compound; symmetry; case; theory; d_NN(H–Ge) at q = +1 [Å]; d_NN(H–Ge) at q = -1 [Å]
Ge4Se3S; P-1; H at an interstitial site, alloy with an ordered atomic arrangement; r2SCAN+rVV10; 1.55; 1.72